Calculated properties

βII-Li₂ZnSiO₄ | DFT-r2SCAN | rms displacement at 298 K (Li, a) 0.099 Å | rms displacement at 298 K (Li, b) 0.096 Å | rms displacement at 298 K (Li, c) 0.103 Å | rms displacement at 298 K (Zn, a) 0.075 Å | rms displacement at 298 K (Zn, b) 0.085 Å | rms displacement at 298 K (Zn, c) 0.083 Å
CaNiIn₂ [Cmcm] | DFT-r2SCAN | plasma energy 4.6 eV | root mean square Fermi speed 0.62 ×10⁶ m/s | coupling weighted logarithmic mean phonon energy 12 meV | coupling weighted root mean square phonon energy 15 meV | lambda times mean square phonon energy 60 meV² | phonon energy below which half of lambda lies 13 meV
Mg2TeSe [Cm], at 300 K | r2SCAN+rVV10 | lattice thermal conductivity 9.4 W/(m K) | isotopically pure lattice thermal conductivity 9.8 W/(m K) | lattice thermal conductivity in 100 nm grains 4.8 W/(m K) | lattice thermal diffusivity 7.2 mm²/s | isochoric heat capacity 1.31 MJ/(m³ K) | heat capacity weighted anharmonic linewidth percent of frequency 0.75
MgCdS₂ [P-4m2] | DFT-r2SCAN (remark: signs depend on the cell's orientation) | Pockels coefficient (r51) 1.79 pm/V | Pockels coefficient (r13) 1.63 pm/V
monoclinic EuI₂ | r2SCAN+rVV10 | rms displacement along one axis at 298 K (Eu) 0.137 Å | rms displacement along one axis at 298 K (I) 0.148 Å
Th3As4 [I-43d] | r2SCAN+rVV10 and r2SCAN (remark: signs depend on the cell's orientation) | piezoelectric stress coefficient (e14) -0.41 C/m²
LiSbO3 [Pnna] | DFT-HSE06 | electronic permittivity 3.44 | refractive index 1.85 | birefringence 0.128 | reflectance below the gap 0.090 | electronic polarisability 5.80 Å³ per formula unit
CaAl2Si2-type BaCd2As2 [P-3m1] | r2SCAN+rVV10 | vibrational free energy (50 K) 20 meV/atom | vibrational free energy (100 K) 13 meV/atom | vibrational free energy (200 K) -14 meV/atom | vibrational free energy (298 K) -53 meV/atom | vibrational free energy (600 K) -216 meV/atom | vibrational free energy (1000 K) -493 meV/atom
C₁₂H₆N₂O₄Pb [Pmn2₁] | r2SCAN+rVV10 and r2SCAN | elastic constant (C11) 186 GPa | elastic constant (C12) 36.9 GPa | elastic constant (C13) 35.3 GPa | elastic constant (C22) 24.3 GPa | elastic constant (C23) 18.0 GPa | elastic constant (C33) 35.6 GPa
YCuSc₄S₈ [R3m] | DFT-r2SCAN (remark: signs depend on the cell's orientation) | second-harmonic coefficient (d33) 63.8 pm/V | second-harmonic coefficient (d31) -30.5 pm/V | second-harmonic coefficient (d22) 27.1 pm/V
pentlandite-type Co₈RuS₈ | DFT-r2SCAN (remark: without LO-TO splitting) | highest zone-center phonon frequency 470 cm-1
ilmenite-type CuVO₃ [R-3] | DFT-r2SCAN | rms displacement along one axis at 0 K (Cu) 0.046 Å | rms displacement along one axis at 0 K (V) 0.039 Å | rms displacement along one axis at 0 K (O) 0.056 Å
TaIrSi [F-43m], at 600 K | DFT-r2SCAN | cubic forces at classical thermal displacements percent of harmonic 15 | four phonon percent of heat carrying phonons scattering 6 | tunnelling percent of conductivity 1
FeBr₂ [C2/m] | r2SCAN+U+rVV10 and HSE06 | static dielectric constant 6.9
SrP₃ [C2/m] | r2SCAN+SOC (remark: The undoped crystal's own electrons and holes change the coefficient by 10 μV/K or more up to 10¹⁹ per cm³ at 300 K, up to 10²⁰ at 600 K and up to 10²⁰ at 900 K, and the second set's often at heavier doping and lower temperature too. Those values hang on the gap, and on giving electrons and holes the same relaxation time. r2SCAN can close a real gap. HSE06 gives these bands a gap of 0.31 eV) | undoped Seebeck coefficient (third, 300 K) -102 μV/K | undoped Seebeck coefficient (third, 600 K) -136 μV/K | undoped Seebeck coefficient (third, 900 K) -177 μV/K
YScS₃ [Pnma] | DFT-r2SCAN | mean phonon frequency (Y) 133 cm-1 | mean phonon frequency (Sc) 207 cm-1 | mean phonon frequency (S) 236 cm-1